Mg$_{2}$CrMoO$_{8}$ [Amm2, orthorhombic] (under uniaxial strain of -2.25% in the [100] direction) was studied in PET-OMat-S (machine-learned potential), where its energy relative to the unstrained cell equals 1.616 meV/atom and its uniaxial stress, positive in tension equals -1.711 GPa. c-boron nitride (-2.4% biaxial strain parallel to (001)) was studied in MACE-MPA-0+D3(BJ) (machine-learned potential), where its energy relative to the unstrained cell equals 14.85 meV/atom and its mean in-plane stress, positive in tension equals -17.12 GPa.